Task: estimate the r²SCAN result for the (1 1 0) facet of AgZnTe₂ (I4̄2d, #122) (8.8-Å-thick slab).
Answer: work function 5.54 eV

Q: What does OFR2 give for the (1 0 0) facet of Sr₅CaZn₆ (Cmmm, #65) (8.0-Å-thick slab)?
A: The work function is 2.79 eV.

Task: estimate the PBEsol result for the (112̄0) facet of SrPdP (P6̄m2, #187) (6.1-Å-thick slab).
Answer: work function 3.42 eV

Q: What does HSE06 give for the (100) surface of Ag2Al (C2/c) (14.2 Å film) (remark: doubtful)?
A: The work function is 4.12 eV.